Simulation summary

rev-vdW-DF2 gives Mo(cyclo[CCHCHCHCH])Cp adsorbed on Mo/Si-terminated tetragonal MoSi2(110) (remark: an adsorbate's ring lies on the surface, and has nearly left its metal) a q_Bader(ads) of -0.48 e, an adsorption-induced work function shift Δφ for a surface area of 1.61 nm² per adsorbate of -0.53 eV and a highest adsorbate normal-mode frequency (harmonic approximation) of 3156 cm⁻¹.
r2SCAN+rVV10 gives a gain peak (mostly the symmetric C-H stretch of CH3 bonded to N; the lower in wavenumber of 2 such) in the infrared difference spectrum (after less before, reacting groups only, field normal to the surface, 20 cm-1 line width) of the step SiMe2(NMe2)2 → SiMe2(NMe2)* + NMe2* on adsorbate-free (-111) face of monoclinic-phase HfO2 (cell area 1.3 nm²) (remark: not checked against measurements; the product may have lower forms) an IR intensity gain per cell, expressed as a single line of equal peak height of 91 km/mol.